Calculated properties

molybdenum ditelluride (P63/mmc, No. 194) by HSE06+D3 => static k value 18; vs experimental value: static permittivity = 22.3 (2H, in the basal plane, infrared reflectivity)
TiRe2Al (Fm-3m) by DFT-r2SCAN => magnetization M 0.0 μB/atom
LaPtSb (P63mc, No. 186) by isotropic Eliashberg theory in r2SCAN => r2SCAN-based critical temperature within the isotropic Migdal–Eliashberg formalism 0.0 K
Nb2CCl2 (P-3m1, No. 164) by r2SCAN+rVV10 => cell volume per atom 17 Å^3/atom
Ba3I5Cl (Amm2, No. 38) by DFT-r2SCAN => ε_inf 3.94
CdSn5P4 (I4/m) by DFT-PBEsol => E_form 0.0 eV per atom
AgHg2Te2I (Imm2) by r2SCAN+rVV10 => magnetization M 0.0 μB/atom
Sr2TaTcO6 (Fm-3m) by DFT-r2SCAN => E_form -2.9 eV per atom